DFT results

trigonal Ca₂NF (calcium nitride fluoride) in No. 164; LDA (VWN); theoretical smallest direct gap: 1.445 eV